When the (010) surface of ScWN3 [P21/m] (3.5 Å film) is calculated with TM, the electron affinity is 2.87 eV.
We ran HSE06 on the (11-20) surface of delafossite CuAlO2 [R-3m] (5.7 Å film) and found that its electron affinity is 2.43 eV.
We ran HSE06+D3(BJ) on a two-dimensional crystal of GeSbTe [Pnna] (2 layers thick) and found that its electron affinity is 3.78 eV.
We ran vdW-DF3-opt1 on a two-dimensional crystal of Mg₃H₄Si₂O₉ [P31m] (1L) (remark: doubtful) and found that its electron affinity is 1.44 eV.
When a GaAg₂BS₄(1 0 0) slab [I4̄] (11.0 Å thin film) is calculated with HISS, the electron affinity is 4.11 eV.
When the (110) surface of LiSb3O4Cl2 [Amm2] (3.7 Å film) is calculated with r²SCAN+rVV10, the electron affinity is 2.48 eV.
We ran HISS on a β-cobalt pyroarsenate(1 1 0) slab [C2/m] (14.9 Å thin film) (remark: doubtful: the cells may differ in a second way, such as a distortion that only some of them made, so their differences needn't come from the stated change) and found that its electron affinity is 3.77 eV.
When a neutral Ti vacancy (VTi) in a sheet of SnTiHfS₆ (36-atom supercell) is calculated with HISS+SOC, the electron affinity is 5.44 eV.